Within r2SCAN+rVV10, a disordered solid solution of PbSe₁₋ₓSₓ (x = 0.756) (#225) is found to have an average Pb–Se nearest-neighbor distance of 3.04 angstrom and an average Pb–S nearest-neighbor distance of 2.98 angstrom.